Calculated properties

La<sub>2</sub>(CN<sub>2</sub>)NBr [Cmmm] by r2SCAN + SOC → band gap E<sub>g</sub> including spin-orbit coupling (r2SCAN) 2.01 eV